With transition-state theory on ωB97M-V//r2SCAN+rVV10, we obtain for the reaction O-Hf(MeCp)2(OMe)* → O-HfH(MeCp)2* + H2C=O (β-hydride elimination; following O-H* + Hf(MeCp)2Me(OMe) → O-Hf(MeCp)2(OMe)* + CH4; the grafted Hf is bonded to one O of the surface) on α-cristobalite SiO₂(101) terminated by 4.9 non-geminal single silanol groups per nm² (periodic surface cell, 1.63 nm²) (remark: not checked against measurements; a lower path may exist) a log10 of the rate constant of crossing the barrier in s⁻¹ (100 °C) of -22.6, a log10 of the rate constant of crossing the barrier in s⁻¹ (200 °C) of -15.1, a log10 of the rate constant of crossing the barrier in s⁻¹ (300 °C) of -10.2 and a log10 of the rate constant of crossing the barrier in s⁻¹ (400 °C) of -6.8.
With transition-state theory on rev-vdW-DF2//r2SCAN+rVV10, we obtain for the reaction SiHCl3(g) → SiHCl2* + Cl* (dissociative adsorption) at the two atoms of one dimer (bare Si and bare Si) on otherwise H-covered Si(001)-2×1 (2.36 nm² cell) (remark: r2SCAN+rVV10 missed its lab check on barriers) a log10 of the rate constant of crossing the barrier in s⁻¹ (from the adsorbed state, 800 °C) of 10.9 and a log10 of the rate constant of crossing the barrier in s⁻¹ (from the adsorbed state, 1000 °C) of 11.0.